transition-state theory on optB88-vdW//r2SCAN+rVV10 predicts that the reaction Ru(EtCp)(NC4H4) → C11H12NRu* + H* (by C-H scission, on the surface's metal atoms; Ru(EtCp)(NC4H4) = (ethylcyclopentadienyl)(pyrrolyl)ruthenium) at a full inhibitor layer of acetylacetone (enol) (bound by Hacac → C5H7O2* + ½ H2; 3.4 per nm²) on TiN (100), bare (in-plane cell area 1.78 nm², pressure of the gas 10 Pa) (remark: not checked against measurements; from a constrained structure, not a true saddle; its electronic state is in doubt; with estimated vibrations) has an Arrhenius E_a of the reaction from the adsorbed state at 250 °C of 4.87 eV and a decadic logarithm of the rate coefficient in s⁻¹ for reaction out of the adsorbed state at 250 °C of -33.8.
rev-vdW-DF2//r2SCAN+rVV10 predicts that the reaction [C6H6N]H* + Ru(EtCp)2 → [C6H6N]Ru(EtCp)* + EtCpH (Ru(EtCp)2 = bis(ethylcyclopentadienyl)ruthenium) at a full inhibitor layer of aniline (bound by aniline → aniline*; 3.3 per nm²) on F-terminated amorphous HfO₂ (6.7 F nm⁻²) (supercell area of 1.19 nm²) (remark: not checked against measurements; a spectator ligand has slipped on or left its metal; one patch of a glass that a learned potential made; the slab has a lower form) has a reaction energy before product desorption, relative to the separated reactants of 2.78 eV.
transition-state theory on optB88-vdW//r2SCAN+rVV10 gives HfCl4 adsorbed on a full inhibitor layer of imidazole (bound by imidazole → C3H3N2* + ½ H2; 6.1 per nm²) on bare W(110) (1.48 nm² cell) (remark: not checked against measurements; with estimated vibrations) an activation energy for molecular desorption from the Arrhenius equation at 250 °C of 1.06 eV, a base-10 logarithm of the rate constant for desorption of the intact molecule in s⁻¹ at 150 °C of 5.6, a base-10 logarithm of the rate constant for desorption of the intact molecule in s⁻¹ at 250 °C of 8.1 and a base-10 logarithm of the rate constant for desorption of the intact molecule in s⁻¹ at 350 °C of 9.7.
optB88-vdW//r2SCAN+rVV10 gives the reaction Hf(MeCp)2Me(OMe) → Hf(MeCp)2(OMe)* + Me* (opening one of the surface's Si-O bonds; Hf(MeCp)2Me(OMe) = methoxo(methyl)bis(methylcyclopentadienyl)hafnium) on dehydrated a-SiO₂ (1.4 free OH nm⁻², strained and exposed Si) (supercell area of 1.45 nm²) (remark: r2SCAN+rVV10 missed its lab check on barriers; a higher saddle may lie on the way; one patch of a glass that a learned potential made; the slab has a lower form) a barrier height measured from the adsorbed state of 0.95 eV and a transition-state level, with the zero of energy at the separated reactants of -1.31 eV.
r2SCAN+rVV10 gives the reaction Al(iBu)3 → AlC8H18* + C4H8* + H* (in which further bonds part too; Al(iBu)3 = triisobutylaluminium) on bare Cu(111) (1.48 nm² cell) a C–H separation at the saddle point for the bond that breaks of 1.76 Å, a lower bound on the saddle-point imaginary frequency of 729 cm-1 and a ZPE correction to the transition-state energy, relative to the separated reactants of -0.28 eV.
transition-state theory on optB88-vdW//r2SCAN+rVV10 predicts that the reaction AlH3(NMe3) → AlH2(NMe3)* + H* (AlH3(NMe3) = trihydrido(trimethylamine)aluminium) at a full inhibitor layer of butanethiol (bound by BuSH → C4H9S* + ½ H2; 5.7 per nm²), less one molecule per cell, on bare Ru(0001) (1.57 nm² cell, gas at 10 Pa) (remark: not checked against measurements; from a constrained structure, not a true saddle; other bonds change too; the top may be a constrained point on the way into the layer; with estimated vibrations) has a base-10 logarithm of the per-site net rate in s⁻¹ at 150 °C, assuming no competing reactions of 2.0, a base-10 logarithm of the per-site net rate in s⁻¹ at 250 °C, assuming no competing reactions of 1.5 and a base-10 logarithm of the per-site net rate in s⁻¹ at 350 °C, assuming no competing reactions of 1.3.